Simulation summary

[r2SCAN molecular dynamics] Si0.5Ge0.5(100)-(2×1), with one H on each dimer atom, then modified (H replaced by F: 4.9 per nm²), recoil ejection of SiF3 from the surface, SiF3 launched as a whole along the outward normal, its Si having 1 bond to surface Ge and lying 0.89 Å below the outermost atom, 1.22 nm² surface cell, T = 0 K (remark: not checked against measurements): outward translational energy of desorbed SiF3 (estimated, 4.057 eV recoil) = 0.18 eV, outward translational energy of desorbed SiF3 (estimated, 4.346 eV recoil) = 0.54 eV